[PBE0-D3(BJ) on r²SCAN+rVV10 geometries] amorphous TiSi2O6, one H2 molecule, at one cell's bottleneck, in a ring of 3 Ti, 4 Si and 7 O atoms, centred 2.22 Å from the nearest atom of the undisturbed glass, closest contact H to O 2.05 Å (remark: not checked against measurements; a learned potential made the glass): percolation barrier for permeation through the glass, measured from the free gas = 0.30 eV, energy barrier for diffusion along the easiest path through the glass (highest point minus lowest-energy site) = 0.48 eV
[PBE0-D3(BJ) on r²SCAN+rVV10 geometries] amorphous SiN:H network in which H makes up 20% of the atoms (Si44N62H26 cell), one He atom, at one cell's bottleneck, in a ring of 6 Si and 6 N atoms, centred 1.65 Å from the nearest atom of the undisturbed glass, closest contact He to H 1.76 Å (remark: not checked against measurements; the glass is a bond-switching model): percolation barrier for permeation through the glass, measured from the free gas = 1.02 eV, energy barrier for diffusion along the easiest path through the glass (highest point minus lowest-energy site) = 0.98 eV
[rev-vdW-DF2 on r²SCAN+rVV10 geometries] hydrogen-containing amorphous carbon (36 at.% H, cell formula C96H54), one N2 molecule, at one cell's bottleneck, in a ring of 21 C atoms, centred 1.34 Å from the nearest atom of the undisturbed glass, closest contact N to H 2.03 Å (remark: not checked against measurements; the glass is a bond-switching model; for the intact gas, which may also react with the glass): percolation barrier for permeation through the glass, measured from the free gas = 1.45 eV, energy barrier for diffusion along the easiest path through the glass (highest point minus lowest-energy site) = 1.80 eV
[r²SCAN on r²SCAN+rVV10 geometries] a-SiCN:H (21 at.% H, Si46N32C26H28), one CH4 molecule, at one cell's bottleneck, in a ring of 11 Si, 5 C and 6 N atoms, centred 1.82 Å from the nearest atom of the undisturbed glass, closest contact H to H 1.73 Å (remark: not checked against measurements; the glass is a bond-switching model; for the intact gas, which may also react with the glass): percolation barrier for permeation through the glass, measured from the free gas = 1.28 eV
[PBE0-D3(BJ) on r²SCAN+rVV10 geometries] hydrogenated amorphous silicon carbide (SiC:H) with 42% H (modelled as Si40C44H60), one H2O molecule, at one cell's bottleneck, centred 1.56 Å from the nearest atom of the undisturbed glass, closest contact H to H 1.37 Å (remark: not checked against measurements; the glass is a bond-switching model): percolation barrier for permeation through the glass, measured from the free gas = 1.19 eV, energy barrier for diffusion along the easiest path through the glass (highest point minus lowest-energy site) = 1.40 eV
[rev-vdW-DF2 on r²SCAN+rVV10 geometries] organosilicate glass (SiCOH) with CH2 as a quarter of its bridges (modelled as Si32C16O48H32), one N2 molecule, at one cell's bottleneck, in a ring of 12 Si, 3 C and 9 O atoms, centred 1.72 Å from the nearest atom of the undisturbed glass, closest contact N to H 2.23 Å (remark: not checked against measurements; the glass is a bond-switching model): percolation barrier for permeation through the glass, measured from the free gas = 0.28 eV, energy barrier for diffusion along the easiest path through the glass (highest point minus lowest-energy site) = 0.55 eV
[PBE0-D3(BJ) on r²SCAN+rVV10 geometries] amorphous Si4O5N2, one NH3 molecule, at one cell's bottleneck, in a ring of 6 Si, 1 N and 5 O atoms, centred 1.67 Å from the nearest atom of the undisturbed glass, closest contact H to O 1.78 Å (remark: not checked against measurements; a learned potential made the glass): percolation barrier for permeation through the glass, measured from the free gas = 0.94 eV, energy barrier for diffusion along the easiest path through the glass (highest point minus lowest-energy site) = 1.91 eV
[r²SCAN+rVV10] amorphous phase of GeS2, one He atom, at one cell's bottleneck, centred 2.25 Å from the nearest atom of the undisturbed glass, closest contact He to S 2.66 Å (remark: not checked against measurements; a learned potential made the glass): percolation barrier for permeation through the glass, measured from the free gas = 0.33 eV, energy barrier for diffusion along the easiest path through the glass (highest point minus lowest-energy site) = 0.36 eV, change in the permeation barrier due to zero-point motion = 0.04 eV
[r²SCAN on r²SCAN+rVV10 geometries] OSG network (SiCOH) of composition Si22C22O33H66 with as many CH3 groups as silicon atoms, one CH4 molecule, at one cell's bottleneck, centred 1.76 Å from the nearest atom of the undisturbed glass, closest contact H to H 2.08 Å (remark: not checked against measurements; the glass is a bond-switching model; the gas only turns or shifts at the saddle; a lower path may be missing; the top is approximate, as no saddle converged): percolation barrier for permeation through the glass, measured from the free gas = 0.80 eV, energy barrier for diffusion along the easiest path through the glass (highest point minus lowest-energy site) = 0.80 eV
[PBE0-D3(BJ) on r²SCAN+rVV10 geometries] P-doped silica glass (PSG, atomic P/Si = 1/8, Si32P4O74 supercell), one Xe atom, at one cell's bottleneck, in a ring of 9 Si, 1 P and 10 O atoms, centred 2.21 Å from the nearest atom of the undisturbed glass, closest contact Xe to O 2.89 Å (remark: not checked against measurements; the glass is a bond-switching model): percolation barrier for permeation through the glass, measured from the free gas = 2.23 eV, energy barrier for diffusion along the easiest path through the glass (highest point minus lowest-energy site) = 1.98 eV
[PBE0-D3(BJ) on r²SCAN+rVV10 geometries] non-crystalline SiBCN with 8 atom % H (represented by Si28B24N54C8H10), one H2O molecule, at one cell's bottleneck, centred 2.17 Å from the nearest atom of the undisturbed glass, closest contact O to H 2.06 Å (remark: not checked against measurements; the glass is a bond-switching model; for the intact gas, which may also react with the glass; what the saddle joins is unconfirmed; the barrier is only a lower bound for its path): percolation barrier for permeation through the glass, measured from the free gas = 0.29 eV, energy barrier for diffusion along the easiest path through the glass (highest point minus lowest-energy site) = 1.49 eV
[rev-vdW-DF2 on r²SCAN+rVV10 geometries] borophosphosilicate glass with three B and two P to 14 Si (modelled as Si28B6P4O75), one Xe atom, at one cell's bottleneck, centred 1.57 Å from the nearest atom of the undisturbed glass, closest contact Xe to O 2.83 Å (remark: not checked against measurements; the glass is a bond-switching model; a lower path may be missing): percolation barrier for permeation through the glass, measured from the free gas = 2.33 eV, energy barrier for diffusion along the easiest path through the glass (highest point minus lowest-energy site) = 2.28 eV
[r²SCAN+rVV10] porous organosilicate glass (SiCOH) with a CH3:Si ratio of 2:3 (Si27C18O45H54 model), one Ne atom, at one cell's bottleneck, centred 2.89 Å from the nearest atom of the undisturbed glass, closest contact Ne to H 2.91 Å (remark: not checked against measurements; the glass is a bond-switching model; a lower path may be missing; the top is approximate, as no saddle converged): percolation barrier for permeation through the glass, measured from the free gas = -0.06 eV, energy barrier for diffusion along the easiest path through the glass (highest point minus lowest-energy site) = 0.05 eV, change in the permeation barrier due to zero-point motion = 0.00 eV
[rev-vdW-DF2 on r²SCAN+rVV10 geometries] amorphous phase of ZrO2, one Ne atom, at one cell's bottleneck, in a ring of 4 Zr and 4 O atoms, centred 1.53 Å from the nearest atom of the undisturbed glass, closest contact Ne to O 2.11 Å (remark: not checked against measurements; a learned potential made the glass): percolation barrier for permeation through the glass, measured from the free gas = 3.17 eV, energy barrier for diffusion along the easiest path through the glass (highest point minus lowest-energy site) = 2.40 eV
[PBE0-D3(BJ) on r²SCAN+rVV10 geometries] amorphous SiO2 of ordinary density, built by bond switching, one triplet O2 molecule (remark: the same calculation in r2SCAN+rVV10 missed its lab check on average over such films; the glass is a bond-switching model; the search can miss sites where the gas takes an electron or reacts): median permeation barrier over 5 cells (highest point on the lowest-barrier path through the glass, relative to the free gas) = 0.63 eV
[rev-vdW-DF2 on r²SCAN+rVV10 geometries] amorphous phase of Al2O3, one Ne atom, at one cell's bottleneck, in a ring of 5 Al and 5 O atoms, centred 1.82 Å from the nearest atom of the undisturbed glass, closest contact Ne to Al 2.01 Å (remark: not checked against measurements; a learned potential made the glass): percolation barrier for permeation through the glass, measured from the free gas = 2.86 eV, energy barrier for diffusion along the easiest path through the glass (highest point minus lowest-energy site) = 2.60 eV
[r²SCAN on r²SCAN+rVV10 geometries] a-Si:H supercell of composition H12Si108 (hydrogen atomic fraction 10%), one N2 molecule (remark: not checked against measurements; a learned potential made the glass; for the intact gas, which may also react with the glass; may be too low, as a cell with no path isn't counted; in some cells the gas is partly an ion, which semilocal DFT favours): median permeation barrier over 3 cells (highest point on the lowest-barrier path through the glass, relative to the free gas) = 2.81 eV, diffusion energy barrier ΔE_diff (top of the easiest pathway through the glass, with the lowest-energy site as zero), median value for 3 cells = 2.10 eV
[r²SCAN+rVV10] hydrogen-free silicon oxycarbide glass with 9 atomic percent carbon (simulated as Si42C10O64), one Ne atom, at one cell's bottleneck, in a ring of 10 Si, 1 C and 9 O atoms, centred 2.34 Å from the nearest atom of the undisturbed glass, closest contact Ne to O 2.43 Å (remark: not checked against measurements; the glass is a bond-switching model): percolation barrier for permeation through the glass, measured from the free gas = 0.16 eV, energy barrier for diffusion along the easiest path through the glass (highest point minus lowest-energy site) = 0.31 eV, change in the permeation barrier due to zero-point motion = 0.02 eV
[rev-vdW-DF2 on r²SCAN+rVV10 geometries] non-crystalline SiOCN with 11 atom % H (represented by Si40O40N18C10H14), one He atom, at one cell's bottleneck, in a ring of 11 Si, 2 C, 2 N and 7 O atoms, centred 2.25 Å from the nearest atom of the undisturbed glass, closest contact He to H 2.28 Å (remark: not checked against measurements; the glass is a bond-switching model): percolation barrier for permeation through the glass, measured from the free gas = 0.03 eV, energy barrier for diffusion along the easiest path through the glass (highest point minus lowest-energy site) = 0.08 eV
[PBE0-D3(BJ) on r²SCAN+rVV10 geometries] amorphous organosilicate dielectric (SiCOH) averaging 0.33 methyl groups per silicon atom (simulated as Si30C10O55H30), one Kr atom, at one cell's bottleneck, centred 1.23 Å from the nearest atom of the undisturbed glass, closest contact Kr to H 2.73 Å (remark: not checked against measurements; the glass is a bond-switching model): percolation barrier for permeation through the glass, measured from the free gas = 0.79 eV, energy barrier for diffusion along the easiest path through the glass (highest point minus lowest-energy site) = 1.08 eV
[rev-vdW-DF2 on r²SCAN+rVV10 geometries] amorphous sp²-bonded BN, one NH3 molecule, at one cell's bottleneck, in a ring of 6 B and 6 N atoms, centred 1.88 Å from the nearest atom of the undisturbed glass, closest contact H to N 1.82 Å (remark: not checked against measurements; the glass is a bond-switching model; for the intact gas, which may also react with the glass; a lower path may be missing): percolation barrier for permeation through the glass, measured from the free gas = 3.07 eV, energy barrier for diffusion along the easiest path through the glass (highest point minus lowest-energy site) = 4.61 eV
[r²SCAN on r²SCAN+rVV10 geometries] amorphous phase of Al2SiO5, one Ar atom, at one cell's bottleneck, in a ring of 4 Al, 2 Si and 6 O atoms, centred 1.96 Å from the nearest atom of the undisturbed glass, closest contact Ar to O 2.55 Å (remark: not checked against measurements; a learned potential made the glass; bonds of the glass change): percolation barrier for permeation through the glass, measured from the free gas = 2.96 eV, energy barrier for diffusion along the easiest path through the glass (highest point minus lowest-energy site) = 2.43 eV
[PBE0-D3(BJ) on r²SCAN+rVV10 geometries] non-crystalline SiO2 with 1 mol of OH per 6 mol of Si (simulation cell Si36O75H6), one CO2 molecule, at one cell's bottleneck, centred 0.7 Å from the nearest atom of the undisturbed glass, closest contact O to H 1.97 Å (remark: not checked against measurements; the glass is a bond-switching model; a lower path may be missing): percolation barrier for permeation through the glass, measured from the free gas = 0.60 eV, energy barrier for diffusion along the easiest path through the glass (highest point minus lowest-energy site) = 0.96 eV
[PBE0-D3(BJ) on r²SCAN+rVV10 geometries] amorphous phase of HfO2, one H2 molecule, at one cell's bottleneck, in a ring of 4 Hf and 4 O atoms, centred 1.61 Å from the nearest atom of the undisturbed glass, closest contact H to O 1.82 Å (remark: not checked against measurements; a learned potential made the glass; for the intact gas, which may also react with the glass): percolation barrier for permeation through the glass, measured from the free gas = 1.82 eV, energy barrier for diffusion along the easiest path through the glass (highest point minus lowest-energy site) = 1.76 eV